DFT results

[RPBE] 2H-S2W, H_{i}–V_{S} complex, 2H polytype, at the measured lattice, charge -1, C3v symmetry (remark: the ground state's spin is unsure): mean distance from H to 3 W neighbours (for the defect's H) = 2.036 Å